At the r2SCAN level, H interstitial in amorphous In-Sn-O (In:Sn = 5:1) (155-atom sample no. 4) (remark: a learned potential made the glass; not checked against measurements; the RPA puts such levels lower in energy) shows a position of the (+1/-1) defect level below the bottom of the conduction band (energetically most favourable site for each charge, hydride centres only at -1) of -1.40 eV.

At the r2SCAN level, a Ga atom (bonded to 4 O; 3.12 Å from the defect) at an O vacancy with one H 4.1 Å away (charge +1; as H on metal; the missing O was bonded to 3 Ga; the metals nearest to the vacant site are Ga at 2.2 Å, Ga at 2.6 Å, Ga at 2.9 Å, Ga at 3.1 Å and Ga at 3.1 Å) in amorphous ternary oxide containing indium and gallium in a mole ratio of 1 to 5 (remark: such values missed their lab check; a learned potential made the glass) shows a nuclear quadrupole coupling constant C_Q of ⁷¹Ga of -16.8 MHz and an asymmetry parameter η of the electric field gradient tensor of 0.23.

According to r2SCAN-D4//ωB97X-D3(BJ), GeCl₄ + GeH₃ → GeCl₃ + GeH₃Cl (abstraction, gas phase) (remark: the same calculation in ωB97M-V missed its lab check on activation energies) has an activation enthalpy ΔH‡ at 298 K for the doublet pathway from isolated reactants of 7.3 kJ mol⁻¹.

According to DD-PBE0 on HSE06 geometries, Ag on Zr's site in monoclinic ZrO2 (space group P21/c) (charge 0, spin 1/2, about C1 symmetry, nucleus: Zr with 7 O at 2.05 to 2.29 Å, 2.12 Å from the atom with the most spin) (remark: a lower, rearranged state exists) has a quadrupolar coupling constant of ⁹¹Zr of -17.4 MHz and a local spin population from Voronoi analysis of -0.008 electrons.

At the RPBE on r2SCAN+rVV10 geometries level, a shorted metal-ferroelectric-metal structure of Pca2_1 Hf₀.₅Zr₀.₅O₂(001) with W(110) as top and bottom electrodes (8 cation planes thick, ordered alloy, bcc W strained to fit the film, single domain, polarization counted from cubic fluorite, with Sn in place of all the outermost cations at its top interface, polarized toward the top interface) (remark: the same calculation in HSE06 missed its lab check; an interface reacted) shows an electron barrier height for polarization directed away from the interface of 1.61 eV, a conduction-band offset from the electrode Fermi level (P toward the interface) of 2.23 eV, a p-type Schottky barrier with polarisation pointing away from the interface of 2.62 eV and a hole barrier height for polarization directed toward the interface of 2.00 eV.

According to HSE06-D3(BJ)//r2SCAN+rVV10 with a ωB97M-V cluster correction, the etch step (*N)2Si(OH)2 + H2O(g) → (*N)Si(OH)3 + *NH (H2O breaking the Si-N back bond; once the site has reacted with 1 H2O; the site also has a dative bond to *NH2) on β-phase Si₃N₄ (0001) surface functionalized with OH at 6.0 groups/nm² and NH at 6.0 groups/nm² (1.50 nm² cell) (remark: not checked against measurements; includes the relief of any strain from the step before; other bonds change too; the surface is metastable, as it has a lower form) has an E(product) − E(separated reactants) of -1.59 eV.

According to optB88-vdW//rev-vdW-DF2, SiH₄* → SiH₃* + H* on Ru(101̄5) precovered with 8.9 O/nm² (1.35 nm² cell) (remark: the same calculation in rev-vdW-DF2 missed its lab check on clean surfaces' barriers; the layer rearranges into a higher form than its reference, and a lower one may exist; the search may have missed a lower arrangement of the layer; the saddle is mainly another motion than the bond's breaking) has a reverse barrier height, E_b,rev, from products at infinite separation on the surface of 0.77 eV and an E_TS relative to the gas-phase reactant of -0.96 eV.

According to r2SCAN+rVV10, Mn_1 on clean NiAl(110) (unreacted with the surface) (remark: this method missed its lab check) has an adsorption energy relative to the isolated gas-phase atom (positive = exothermic) of 2.92 eV.

At the r2SCAN level, an Al–Sc defect pair (AlGa–ScGa) in hexagonal gallium nitride (charge 0, atom: Sc with 4 N at 2.06 to 2.07 Å, part of the defect) shows a ground-state partial charge on scandium from Bader analysis of 1.87 e.

According to RPBE, an O–vacancy defect pair (Oᵢ–V_Al) in Zr₃Al (space group Pm3̄m, #221) (remark: not checked against measurements) has a relative formation energy of O (most stable site = 0) under extreme Zr-rich conditions, at which a native defect forms at no energy cost of 1.37 eV, a relative formation energy of O (most stable site = 0) under extreme Al-rich conditions, at which a native defect forms at no energy cost of 2.55 eV and a formation energy relative to the most stable O site, at the midpoint of the chemical potential range of 1.96 eV.

At the r2SCAN on HSE06 geometries level, Rh on Al's site in α-Al2O3 (space group R-3c) (charge -2, spin 1, about C3 symmetry, nucleus: Al with 6 O at 1.81 to 2.08 Å, 2.75 Å from the atom with the most spin, mean of 3 alike) (remark: the isotropic part lacks core polarization) shows an isotropic component of the aluminum-27 hyperfine interaction of -2.45 MHz and a ²⁷Al dipolar hyperfine coupling b (A_∥ = a_iso + 2b) of 0.79 MHz.

According to CCSD(T)//ωB97X-D3(BJ), gaseous [MgBr2]2 (name: magnesium dibromide dimer) (remark: not checked against measurements) has an IE_ad of 9.80 eV, a vertical EA of 0.71 eV, an adiabatic electron affinity (rearranged anion) of 1.83 eV and a vertical detachment energy (VDE) of the structurally rearranged anion of 2.76 eV.

According to r2SCAN+rVV10, Pb adatom on a free-standing 1T-HfSe₂ monolayer with a nearest-neighbour Se divacancy across the layer, one vacancy in the top and one in the bottom face (where it lands) (remark: this method missed its lab check) has a magnitude of z relative to the sheet midplane of 2.32 Å.

According to HSE06 (relaxed in HSE06), H interstitial in amorphous In-Zn-O (In:Zn = 1:3) (Fermi level at the conduction band minimum, against ½H2) (remark: a learned potential made the glass; the activation energy is too high, to judge by measurements) has a standard deviation across samples of the minimum formation energy plus long-range diffusion barrier, charge +1 of 0.13 eV.

According to r2SCAN, an O atom (bonded to 3 In and 1 Zn; 3.34 Å from the defect) at an O vacancy (charge +2; the missing O was bonded to 2 In and 2 Zn; nearest metals Zn at 2.3 Å, In at 2.4 Å, In at 2.4 Å, Zn at 2.7 Å and In at 3.8 Å) in amorphous ternary oxide containing indium and zinc in a mole ratio of 5 to 1 (remark: not checked against measurements; a learned potential made the glass; without the cell's charged background, about 0.2 eV higher per unit of positive charge; with the core hole its sign may differ) has an initial-state O 1s core-level binding energy shift relative to the O average in the defect-free film of 0.10 eV and a defect-induced initial-state shift in the O 1s binding energy of the same atom of -0.06 eV.

According to RPBE-D3//r2SCAN+rVV10, C2H4 adsorbed on Ge(100)-(2×1), with one OH and one H on each dimer, and every OH on the same side of the row (coverage 0.78 per nm², intact) (remark: not checked against measurements; at best metastable, as a reacted form is lower in r2SCAN+rVV10) has an adsorption energy E_ads (negative = exothermic) of -0.32 eV.

According to r2SCAN+rVV10, the band of the rock of CH3 bonded to Al (mixed with the Al-C stretch of CH3 bonded to Al; 2 modes per cell) at the reacting site before the step Cl* + AlMe2* → AlMe2Cl (earlier: AlMe2Cl monomer dissociates at its bond to Cl) on bare Ir(111) (1.0 nm² cell) (remark: not checked against measurements) has an I_IR per cell (E ⊥ surface) of 2.1 km/mol.

At the PBEsol level, the band of the antisymmetric deformation of CH3 bonded to N (4 modes per cell) at the reacting site before the step O-H* + O-SiMe2(NMe2)* → (O)2SiMe2* + HNMe2 (earlier: SiMe2(NMe2)2 binds at O-H and loses NMe2 as HNMe2) on amorphous InGaZnO₄ surface carrying 6.9 × 10¹⁴ OH/cm² (1.2 nm² cell) (remark: not checked against measurements; one small patch, and a learned potential made the glass) shows an I_IR per cell (E ⊥ surface) of 4.7 km/mol.

At the RPBE on rescaled rev-vdW-DF2 geometries level, Br in place of one Mo atom 1.2 Å below the Si-terminated hexagonal MoSi2(10-11) surface (Br relaxes off the site) (remark: the same calculation in rev-vdW-DF2 missed its lab check on pure metals; metastable, as the impurity lies lower away from the site; reference state: a host atom moved far off its site) shows a seg. energy (ref. like site at depth 4.6 Å, negative favors this site) of -4.95 eV.

According to HSE06, a Mg–Zn defect pair (MgAl–ZnAl) in wurtzite aluminum nitride (in its lowest form at each charge) (remark: not checked against measurements) has a relaxation volume of the defect with charge 0 of 9.1 Å3, a rate of change of formation energy with (001) in-plane biaxial tensile strain at charge 0 of -223 meV/%, a strain derivative of the defect formation energy for uniaxial stress along [100] (tensile strain positive), charge state 0, minimum over defect orientations of -114 meV/% and a maximum ∂E_form/∂ε over orientations, uniaxial tension along [100] with lateral relaxation, charge state 0 of -62 meV/%.

At the r2SCAN on HSE06 geometries level, Cu incorporated on the Si sublattice (CuSi) in 3C-silicon carbide (3C polytype, charge +1, spin 1, about C3v symmetry, nucleus: Si with 4 C at 1.87 to 1.89 Å, 3.11 Å from the atom with the most spin, mean of 6 alike) shows a local spin population from Voronoi analysis of 0.010 electrons.

At the r2SCAN ΔSCF level, a vacancy–H defect pair (V_Al–Hᵢ) in rhombohedral perovskite LAO (charge -2, atom: O with 1 H at 0.98 Å, 1 Al at 1.93 Å and 4 La at 2.48 to 2.88 Å, 1.0 Å from the defect) (remark: such values missed their lab check) shows an O 1s core-level shift relative to the perfect crystal of 1.40 eV, an initial-state O 1s binding-energy shift with respect to the pristine crystal of 0.88 eV and a ΔE_B(O 1s) due to final-state effects (vs. the pristine host) of 0.52 eV.

At the RPBE at r2SCAN's lattice level, a La–N defect pair (LaHf–NO) in HfZrO₄ (HZO) (space group Pc, #7) (polar orthorhombic phase, Hf and Zr in alternate (001) planes, charge 0, at a 4-fold site of O, C1 symmetry) shows a N–O bond length at the defect of 1.526 Å.

At the B3LYP-D4/C-PCM with no outer waters level, aqueous [Ti(NO3)(H2O)5]²⁺ (pentagonal bipyramidal, doublet, ligand bound by 2 O; ligand, in any protonation state: nitrate) shows an oxygen–hydrogen bond length for the most positive hydrogen of 0.972 Å, a zero-point energy correction of 369.1 kJ mol⁻¹ and a CN_Ti of 7.

According to r2SCAN+rVV10, one Hf atom on free-standing monolayer 1T-TiS2 with one S vacancy in the upper face (remark: not checked against measurements; the atom pulls one of the sheet's from its place) has a through-plane migration barrier across the sheet from the deepest site of 1.24 eV.

According to HSE06, Si self-diffusion along the Σ19 (331)[1-10] symmetric tilt grain boundary in diamond-cubic Si (charge 0) (remark: not checked against measurements) has a [11̄0] diffusion activation energy, migration plus any defect formation of 3.19 eV and a [116̄] diffusion activation energy, migration plus any defect formation of 4.30 eV.

At the HISS level, H_i close to the Si(001)–Si₂N₂O boundary (1.0 Å into the Si from interface 1, bonded to 1 Si at charge +1, bonded to 1 Si at charge -1, Fermi level at the VBM of Si, against H2 molecules) (remark: one site in one model; includes a wider rearrangement of the stack; not checked against measurements) shows a defect formation energy in charge state +1 of -2.38 eV.

At the transition-state theory on rev-vdW-DF2//r2SCAN+rVV10 level, the ligand transfer F* + AlCl3 → Cl* + AlFCl2, which hands Cl to the added Zr atom (originally bonded to 6 F) on β-ZrF₄(100) with one added ZrF₄ unit (1.54 nm² cell) (remark: r2SCAN+rVV10 missed its lab check on barriers; a lower path may exist; the products lie above the transition state) shows a log10 of the rate per vacant site in s⁻¹ for barrier crossing from the gas phase, 1 Torr and 350 °C of 4.1, a base-10 logarithm of the forward rate constant in s⁻¹ at 150 °C, with the adsorbed state as the initial state of 2.1, a base-10 logarithm of the forward rate constant in s⁻¹ at 250 °C, with the adsorbed state as the initial state of 3.9 and a base-10 logarithm of the forward rate constant in s⁻¹ at 350 °C, with the adsorbed state as the initial state of 5.1.

According to DD-r2SCAN, Co incorporated on the Ti sublattice (CoTi) in anatase titanium dioxide (space group I4₁/amd, #141) (net spin 3 μB at charge +2 and 2 μB at charge +1, in a metastable form at charge +1) (remark: the same atoms are lower as another defect; the spin is unsure; such values missed their lab check) has an energy released on relaxing charge state +2 from the equilibrium geometry of charge state +1 to its own of 0.72 eV, a HR factor, q = +2, starting at the q = +1 geometry of 14, an effective phonon energy ħΩ in charge state +2, along the +2/+1 configuration coordinate of 42 meV, an energy released on relaxing charge state +1 from the equilibrium geometry of charge state +2 to its own of 0.81 eV, a HR factor, q = +1, starting at the q = +2 geometry of 15 and an effective phonon energy ħΩ in charge state +1, along the +2/+1 configuration coordinate of 43 meV.

According to HSE06 on r2SCAN geometries, a Zn atom (with a share of the trapped electrons; neighbours O at 1.98, 2.04 and 2.13 Å; nearest metal Ga at 2.56 Å; 1.64 Å from the defect) at an O vacancy with one H 2.1 Å away (charge -1; as H on metal; the missing O was bonded to 1 Ga and 2 Zn; the metals nearest to the vacant site are Ga at 1.5 Å, Zn at 1.6 Å, Zn at 1.9 Å, Ga at 3.3 Å and Zn at 3.4 Å) in amorphous In-Ga-Zn oxide (In:Ga:Zn = 1:1:4) (remark: such values missed their lab check; a learned potential made the glass; it may ionize in a larger cell; metals trap two of the electrons, and in HSE06 such forms are almost never as stable as charge +1) has a ⁶⁷Zn quadrupolar coupling constant C_Q of -19.6 MHz and an asymmetry parameter η of the electric field gradient tensor of 0.78.

According to r2SCAN, an O atom (bonded to 1 In and 2 Ga; 2.67 Å from the defect) at interstitial H (charge -1; as a hydroxyl; nearest metals In at 2.4 Å, In at 2.5 Å, In at 2.5 Å, In at 2.6 Å and Ga at 3.0 Å) in amorphous ternary oxide containing indium and gallium in a mole ratio of 2 to 1 (remark: not checked against measurements; a learned potential made the glass; metals trap two of the electrons, and in HSE06 such forms are almost never as stable as charge +1; includes a lasting rearrangement of the glass; without the cell's charged background, about 0.2 eV higher per unit of positive charge; with the core hole its sign may differ) has an initial-state O 1s core-level binding energy shift relative to the O average in the defect-free film of 0.30 eV and a defect-induced initial-state shift in the O 1s binding energy of the same atom of -0.25 eV.

According to ωB97M-V//ωB97X-D3(BJ), the gas-phase ligand exchange Cu(P(CH3)3)(acac) + SiH2Cl2 → Cu(P(CH3)3)Cl + SiH2ClOC(CH3)(CHC(CH3)(O)) (acac: acetylacetonate) has a ratio of the Eckart tunneling-corrected to the uncorrected rate constant for the highest TS at 100 °C of 1, a ratio of the Eckart tunneling-corrected to the uncorrected rate constant for the highest TS at 200 °C of 1, a ratio of the Eckart tunneling-corrected to the uncorrected rate constant for the highest TS at 300 °C of 1 and a ratio of the Eckart tunneling-corrected to the uncorrected rate constant for the highest TS at 400 °C of 1.